PBEsol on r2SCAN+rVV10 geometries predicts that a free-standing (101) slab of tetragonal (P42/nmc) ZrO2 with 6 cation layers (indexed on a 3.6 × 3.6 × 5.2 Å cell, bare, doped with 1 Ti for Zr per 45 Å² cell, dopants in the second cation layer) (remark: not checked against measurements) has a solution energy relative to rutile TiO2 and monoclinic ZrO2 of 0.111 eV per Ti and a change in vacuum-level discontinuity on dopant incorporation (surface near the dopants minus remote surface) of -0.01 eV.
one-shot HSE06 on r2SCAN+rVV10 orbitals and geometries predicts that a substrate-free Hf0.5Zr0.5O2 film with a thickness of 6 cation layers, cut parallel to the (100) plane of the polar Pca21 crystal (polar axis c, Hf and Zr in alternate planes, 1×2 cell, bare, doped with 1 Ti for Hf per 51 Å² cell, dopants in the middle layers) (remark: not checked against measurements; the doped film is only metastable) has a solution energy relative to rutile TiO2 and monoclinic HfO2 of -0.018 eV per Ti.
r2SCAN on r2SCAN+rVV10 geometries predicts that an M-phase (P21/c) HfO2 (-111) film with 6 layers of metal ions and vacuum on both sides (bare, doped with 1 Ti for Hf per 44 Å² cell, dopants in the outermost cation layer) (remark: not checked against measurements) has a solution energy relative to rutile TiO2 and monoclinic HfO2 of 0.056 eV per Ti and a change in vacuum-level discontinuity on dopant incorporation (surface near the dopants minus remote surface) of 0.15 eV.